Computed values

| Compound | Functional | Remark | Enthalpy change of the reaction at 298 K [kJ/mol] |
|---|---|---|---|
| the gas-phase oxidative addition Ru(CO)4 + SiH2Cl2 → Ru(SiH2Cl)Cl(CO)4 | PW6B95-D3(BJ)//ωB97X-D3(BJ) | the same calculation in ωB97M-V missed its lab check on transition metals' reaction enthalpies | -83.0 |